DFT results

We ran r²SCAN+rVV10//rev-vdW-DF2 on the ligand-elimination step Ru(C<sub>2</sub>H<sub>5</sub>)* + H* → Ru* + C<sub>2</sub>H<sub>6</sub>* on Ru(10-15) (remark: the same calculation in rev-vdW-DF2 missed its lab check) and found that its reaction barrier referenced to the separately adsorbed reactants is 1.41 eV.